Simulation summary

formula; case; functional; remark; calculated mean energy of the majority-spin Sb p level in the gap (above the valence band edge) [eV]; calculated bottom of the majority-spin Sb p level in the gap (above the valence band edge) [eV]; calculated top of the majority-spin Sb p level in the gap (above the valence band edge) [eV]; occupation of the in-gap majority-spin Sb p state [%]; share on Sb of the majority-spin Sb p level in the gap [%]
Sb-doped 4H-SiC (P6₃mc, 3.0×10²¹ cm⁻³, 6.25% of C sites substituted); periodic array of neutral dopants, site beside 4 Si (hexagonal), at the undoped r2SCAN lattice, site symmetry 3m, no spin-orbit coupling; HSE06 on r2SCAN geometries; "not checked against measurements; another form is close in energy, and other methods may prefer it; the valence band edge is ill-defined"; 1.35; 1.33; 1.39; 100; 46